First-principles data

## amorphous InGaZnO4 (cooled at 270 K/ps), In atom (bonded to 5 O and 1 H; to 6 O without the defect; 2.28 Å from the defect) at an O vacancy holding two H (charge +2; as one H on metal and a hydroxyl; the missing O was bonded to 2 In, 1 Ga and 1 Zn; nearest metals Ga at 1.7 Å, Zn at 2.2 Å, In at 2.3 Å, In at 2.3 Å and In at 3.7 Å)
r2SCAN results
remark: such values missed their lab check, which had only other elements; a learned potential made the glass
¹¹⁵In quadrupole coupling C_Q (eQV_zz/h): 198 MHz
quadrupolar asymmetry parameter η_Q: 0.18